We ran LAK on r2SCAN geometries on a Zn atom (bonded to 4 O; 3.17 Å from the defect) at an O vacancy (charge +2; the missing O was bonded to 2 In and 2 Zn; nearest metals Zn at 2.0 Å, In at 2.2 Å, In at 2.5 Å, Zn at 2.6 Å and Ga at 3.1 Å) in am-InGaZnO4 (remark: such values missed their lab check; a learned potential made the glass; includes a lasting rearrangement of the glass) and found that its ⁶⁷Zn quadrupole coupling constant (C_Q) is -32.4 MHz.